DFT results

revTPSS predicts that CrB-type CaSi (remark: doubtful) has a mean Fermi velocity of 3.535 10⁵ m/s.
LDA gives theta-Al2Cu (I4/mcm, No. 140) (at a pressure of 3 GPa) a density of states within about 0.2 eV of the Fermi level of 0.324 states/eV per atom.